First-principles data

Mn$_2$SeTe [R$\bar{3}$m, no. 166]
functional: PBE
max. atomic spin moment m$_s$: 4.132 μ_B

GePbCSn [P3m1]
functional: PET-OMat-S (machine-learned potential)
VRH shear modulus G: 10.80 GPa
Hill-averaged Young's modulus: 30.32 GPa
C$_{11}$: 107.9 GPa
C$_{12}$: 43.59 GPa
C$_{13}$: 28.86 GPa
C$_{33}$: 71.98 GPa